DFT results

With LDA on r²SCAN+rVV10 geometries, we obtain for a self-supporting (101)-cut sheet of tetragonal anatase (I41/amd) TiO2 made up of 6 layers of cations (Ta,N co-doped 2×1 cell, 1 Ta on Ti and 1 N on O per 39 Å² cell, bare, dopants in the outermost cation layer) (remark: the same calculation in r2SCAN+rVV10 missed its lab check) an E_seg, energy with the dopant at the segregated site minus that with it at the film center of -0.325 eV per Ta.